Computed values

O segregated at the Σ9 (114)[11̄0] symmetric tilt grain boundary in bcc W, one impurity atom per 0.85 nm² by DFT-r2SCAN (remark: this method missed its lab check) => E_seg,min (from a bulk W interstitial site, negative if bound) -3.14 eV